N vacancy in a TaN(001)/amorphous Al$_{2}$O$_{3}$/TaN(001) stack, within the electrode, d = 4.4 Å from interface 1, site with 6 Ta bonds, 8.0×10¹³ cm^-2; r2SCAN (remark: one site in one model); shortest distance across the vacancy, Ta-Ta 2.84 Å